MACE-MPA-0 (machine-learned potential) run on Mg2Co3Ni3C2 (Pmmm, #47) finished: energy of formation = -0.1 eV per atom
PET-MAD-S 1.6 (machine-learned potential) run on KGaHg2 (F-43m, #216) finished: energy of formation = 0.0 eV per atom
DFT (LDA) run on GaScAlN3 (Imm2, #44) finished: energy of formation = -1.4 eV per atom
DFT-PBEsol run on Ba2SrZr3O9 (P4/mmm, #123) finished: energy of formation = -3.4 eV per atom
PW91 run on Ti2N2O (Cmc2_1, #36) (remark: doubtful: it includes the strain energy of another functional's geometry) finished: energy of formation = -1.8 eV per atom
DFT-PBEsol run on rhombohedral Ba2BiTaO6 finished: energy of formation = -2.6 eV per atom
PBEsol+D3(BJ) run on AlGaPAs (Cm) (remark: doubtful: it includes the strain energy of another functional's geometry) finished: energy of formation = -0.4 eV per atom
DFT-PBE run on TiSnSi2O8 (Pmmn, #59) finished: energy of formation = -2.4 eV per atom